Computed values

trigonal CoNi2In3 (P-3m1) by GGA-PBEsol (remark: without LO-TO splitting) -> highest zone-center phonon 194 cm-1
monoclinic CaTiGe2O7 (C2), under biaxial strain of +1% in the (001) plane, other dimensions fixed by MACE-MPA-0 (machine-learned potential) -> energy relative to the unstrained cell 2.139 meV/atom, mean in-plane stress, positive in tension 2.637 GPa
RbZnCO3F (P-6m2) by GGA-PBEsol -> volume 13 Å³/atom
Mg3HgSe4 (Pmm2) by GGA-PBEsol -> bulk modulus 48 GPa
ScSb (P63/mmc) by LDA -> density of states within about 0.2 eV of the Fermi level 0.246 states/eV per atom, mean Fermi velocity 4.739 10⁵ m/s
trigonal AlAsSiS (P3m1), under biaxial strain of -0.5% in the (0001) plane by optB88-vdW -> computed smallest direct gap 2.209 eV
HfTiS2Se2 (P-3m1), -0.5% biaxial strain in the (0001) plane by MN15-L -> density of states within about 0.2 eV of the Fermi level 0.178 states/eV per atom
monoclinic RbSeO2F (P2_1/m) by HSE03 -> computed smallest direct gap 4.931 eV
In2AsSb2P5 (I-4m2), on the lattice of In2AsAl2P5 by OFR2 -> density of states within about 0.2 eV of the Fermi level 0.470 states/eV per atom
orthorhombic AlNbO4 (Cmcm) by HSE06 -> computed smallest direct gap 5.321 eV
orthorhombic GaAlB2As4 (Imm2) by PET-OMat-S (machine-learned potential) -> bulk modulus 84 GPa
monoclinic Ge6Si5C5 (Cm) by r²SCAN -> density of states within about 0.4 eV of the Fermi level 0.216 states/eV per atom
tetragonal Ti3Co5Al2 (P4/mmm) by PET-OMat-S (machine-learned potential) -> lowest optical phonon at the zone centre (negative if imaginary) 83.13 cm⁻¹
tetragonal VMo8 (I4/mmm) by PET-OMat-S (machine-learned potential) -> elastic constant C44 87.77 GPa, Poisson's ratio (Hill average) 0.310, longitudinal speed of sound in a polycrystal 6.277 km/s, transverse speed of sound in a polycrystal 3.296 km/s, elastic Debye temperature 439.9 K
tetragonal MoMn2Al5 (I4/mmm), -4.5% [100] uniaxial strain, lateral dimensions fixed by r²SCAN -> computed band gap 0.0 eV
orthorhombic ZrRuSi (Pnma) by BEEF-vdW -> formation energy -0.9 eV/atom
triclinic SnSc2Se2Te2 (P1) by revTPSS (remark: doubtful: it includes the strain energy of another functional's geometry) -> energy relative to the Imm2 order 11.97 meV/atom
rhombohedral MgCd4S3Te2 (R3m) by PET-OMat-S (machine-learned potential) -> volume 30 Å³/atom
tetragonal TaCo2Al5 (I4/mmm), under 6 GPa by HISS+SOC -> volume 13 Å³/atom
WMo (Cmm2), +2% biaxial strain in the (001) plane by PET-OMat-S (machine-learned potential) -> volume 16 Å³/atom
trigonal Cd3Zn5S6Te2 (P3m1) by PET-OMAD-S (machine-learned potential) -> volume 23 Å³/atom
tetragonal Ti3Cu5Al2 (P4/mmm) by EAM (force field) -> elastic constant C44 62.93 GPa, Poisson's ratio (Hill average) 0.337
CoPtBr6 (C2/m), spins alternating (010) planes by r2SCAN+rVV10 -> volume 28 Å³/atom
trigonal CdTiSeO6 (P-31c) by PET-MAD-S 1.6 (machine-learned potential) -> bulk modulus 136 GPa
rhombohedral Hf8SiC3 (R-3m) by SevenNet-l3i5 (machine-learned potential) -> bulk modulus 98 GPa
trigonal BaFeSeO6 (P312) by HSE06 -> electron effective mass 1.45 m_e
Fe2Ni3Ge (P-3m1), at 4.5 GPa by GGA-PBEsol -> volume 11 Å³/atom
rhombohedral Sc4RhAu2Ga (R-3m), under 3 GPa by PET-MAD-S 1.6 (machine-learned potential) -> volume 18 Å³/atom
CdGa4Sb4Se (R3m), -1.6% biaxial strain in the (0001) plane by r²SCAN -> computed band gap 0.4 eV
cubic Mo3Cd (Pm-3n) by r²SCAN -> bulk modulus 222 GPa
Ti5Mo4Ir (P4/mmm) by r²SCAN -> volume 15 Å³/atom
LiYRhSb (F-43m) by HSE06 -> formation energy -1.1 eV/atom